DFT results

An In atom (bonded to 5 O; 3.69 Å from the defect) at interstitial H (charge +1; as a hydroxyl; nearest metals Zn at 2.3 Å, In at 2.5 Å, Zn at 2.8 Å, In at 2.9 Å and Zn at 3.1 Å) in a-InGaZnO4 obtained at a quenching rate of 270 K ps⁻¹ was studied in LAK on r2SCAN geometries (remark: such values missed their lab check, which had only other elements; a learned potential made the glass), where its ¹¹⁵In NMR quadrupolar coupling parameter C_Q equals 189 MHz.